Calculated properties

LiLuCu2F8 (I422) / DFT-r2SCAN / first-neighbor distance r(Cu–F) 1.89 Å / first-neighbor distance r(Lu–F) 2.23 Å / first-neighbor distance r(Li–F) 2.28 Å
Ca2TiNbN4 (P2/m) / DFT-r2SCAN / first-neighbor distance r(Nb–N) 2.14 Å / first-neighbor distance r(Ti–N) 2.15 Å / first-neighbor distance r(Ca–N) 2.41 Å